DFT results

hexagonal HfB2, substitutional carbon impurity at the boron site (C(B)), 1/16 substitution by GGA-PBEsol => average DOS within approximately ±0.4 eV of the Fermi level 0.135 states/eV per atom
orthorhombic ZnGeN2 (space group Pna21), (100) surface, 13.8 Å film by HSE06@PBE => electron affinity (EA) 4.19 eV
monoclinic PtHfS2Te2 (space group Pm, #6), substitutional chlorine impurity at the sulfur site (Cl(S)) (next to 1 Hf and 2 Pt), 1/8 substitution by rev-vdW-DF2 => average DOS within approximately ±0.4 eV of the Fermi level 0.278 states/eV per atom
trigonal GaInNAs (space group P3m1, #156), (11-20) surface plane, d_slab = 5.7 Å by MACE-MPA-0 (machine-learned potential) => surface energy γ 0.53 J/m²
tetragonal Ni4RhCoMg2C2 (space group I4/mmm, #139) by GGA-PBEsol => average DOS within approximately ±0.4 eV of the Fermi level 0.608 states/eV per atom, polycrystalline shear modulus in the Voigt-Reuss-Hill approximation 87.33 GPa, Young's modulus (Voigt–Reuss–Hill average) 229.1 GPa, maximum phonon frequency at Γ (simulation cell) 797.0 1/cm, mixing energy relative to MgCoNi2C and MgRhNi2C in the P4/mmm structure 3.257 meV atom⁻¹
rhombohedral Si2CGe (space group R3m, #160), (11-20) surface plane, d_slab = 10.0 Å by SCAN => workfunction 4.57 eV
Hf2ZrS2Se4 (space group Cm), sheet, 2 layers by PBE+D3(BJ) => harmonic mean of the directional hole effective masses 0.184 m₀
monoclinic HfSe2 (space group P2_1/c, #14), (001) surface plane, d_slab = 6.6 Å by RPBE => electron affinity (EA) 4.55 eV
TiPtSi2 (space group Pmn21), (100) surface, 6.0 Å film by GGA-PBEsol => average nearest-neighbor distance ⟨d_NN⟩ 2.492 angstrom, vertical distance between the film's topmost and bottommost nuclei 4.292 angstrom, shortest nearest-neighbor distance 2.421 angstrom
rhombohedral CdBe3S3Se (space group R3m, #160) by GGA-PBEsol => formation energy per atom -0.81 eV/atom
cotunnite-type CaH2 (space group Pnma), (010) surface, 5.4 Å film by PET-OMat-S (machine-learned potential) => surface energy γ 0.67 J/m²
orthorhombic ordered NiGe0.5Si0.5 (space group Pmm2, #25) by PW91 => average DOS within approximately ±0.2 eV of the Fermi level 0.310 states/eV per atom, average v_F 5.878 10⁵ m/s
cubic Cr4MgCaO8 (space group F-43m, #216) by GGA-PBEsol (remark: not the ground state) => formation energy per atom -2.27 eV/atom
hexagonal GaInO3 (space group P6_3/mmc, #194), neutral missing gallium atom (v(Ga)), 30-atom cell, chemical potentials of the pure elements by revPBE (remark: doubtful: it includes the strain energy of another functional's geometry) => E_form 8.83 eV
trigonal NbYBe2Si2 (space group P-3m1, #164), neutral missing yttrium atom (v(Y)), supercell of 24 atoms by r²SCAN => average DOS within approximately ±0.4 eV of the Fermi level 0.297 states/eV per atom
Li3Al2 (space group R-3m) by rSCAN => average DOS within approximately ±0.4 eV of the Fermi level 0.181 states/eV per atom
L21 AlRu2Nb, substitutional zinc impurity at the aluminum site (Zn(Al)), 1/8 substitution by GGA-PBEsol => energy of substitution 1.37 eV
trigonal GaIn5P6 (space group P31m, #157), (10-10) surface plane, d_slab = 6.2 Å by PW91 => electron affinity (EA) 4.24 eV
SiSeS, sheet by HSE06 (remark: doubtful: it includes the strain energy of another functional's geometry) => mixing enthalpy ΔH_mix with respect to SiS2 and SiSe2 in the same 2D structure 3.940 meV atom⁻¹
orthorhombic WSiGe (space group Pmmn, #59), substitutional zirconium impurity at the tungsten site (Zr(W)) (next to 6 Ge and 4 Si), 1/8 substitution by GGA-PBE => average DOS within approximately ±0.4 eV of the Fermi level 0.255 states/eV per atom
cubic Cu3Ni (space group Fm-3m, #225), substitutional manganese impurity at the nickel site (Mn(Ni)), 1/8 substitution by GGA-PBE => average DOS within approximately ±0.4 eV of the Fermi level 0.532 states/eV per atom, spin polarization near E_F -8.44 %, total spin magnetic moment of the cell 3.967 μ_B, maximum spin magnetic moment on a single atom 3.555 μ_B
cubic ordered K2Se0.25S0.75 (space group Pm-3m, #221) by PET-OMat-S+D3(BJ) (machine-learned potential) => polycrystalline shear modulus in the Voigt-Reuss-Hill approximation 8.58 GPa, Young's modulus (Voigt–Reuss–Hill average) 22.35 GPa, maximum phonon frequency at Γ (simulation cell) 180.2 1/cm, mixing energy relative to K2Se and K2S in the Fm-3m structure 2.182 meV atom⁻¹, ν (Hill average) 0.302, polycrystalline P-wave velocity 3.897 km s⁻¹
α-KHF2 (space group I4/mcm), (100) surface, 8.2 Å film by GGA-PBE (remark: doubtful: it includes the strain energy of another functional's geometry) => surface energy γ 0.28 J/m²
monoclinic RhRu (space group C2, #5), (100) surface plane, d_slab = 5.7 Å by r²SCAN => workfunction 4.73 eV
trigonal PtSSe (space group P-3m1, #164), neutral hydrogen in an interstitial position (H(i)), 24-atom cell, chemical potentials of the pure elements by LAK (remark: doubtful: it includes the strain energy of another functional's geometry) => E_form 1.06 eV
trigonal AlGaNAs (space group P3m1, #156), (11-20) surface plane, d_slab = 3.6 Å by rev-vdW-DF2 => electron affinity (EA) 3.29 eV
B20 CoSi (space group P2_13, #198), neutral missing cobalt atom (v(Co)), supercell of 32 atoms by r²SCAN => average nearest-neighbor outward relaxation at the defect site -0.031 angstrom, largest displacement magnitude among host-lattice atoms 0.095 angstrom
tetragonal ordered Si0.75Ge0.25 (space group P-4m2, #115) by PET-OMat-S (machine-learned potential) => bulk modulus 80 GPa
BCT-ZnO, (100) surface plane, d_slab = 8.3 Å by MACE-MPA-0 (machine-learned potential) => surface energy γ 0.57 J/m²
Ge3Si2C (space group P3m1) by PBE+D3(BJ) => average DOS within approximately ±0.4 eV of the Fermi level 0.080 states/eV per atom
trigonal BiSbTe2 (space group P3m1, #156), substitutional selenium impurity at the antimony site (Se(Sb)) (site 1 of 3), 1/9 substitution by PBE+D3(BJ) (remark: doubtful) => energy of substitution -0.11 eV
zinc-blende Si0.5Ge0.5, (110) surface plane, d_slab = 11.9 Å, hydrogen termination by PW91 => ionization energy 4.57 eV